DFT results

Crystal & Space group & Case & Functional & Mean lattice thermal conductivity in PBEsol at 300 K [W/(m K)] \\
\hline
BiTaO4 & P2/c & temperature: 300 & Boltzmann equation in PBEsol & 2.52 \\
PtGeS & P2$_1$3 & temperature: 300 & Boltzmann equation in PBEsol & 27.2 \\
La$_2$CeO$_5$ & R-3m & temperature: 300 & Boltzmann equation in PBEsol & 4.37 \\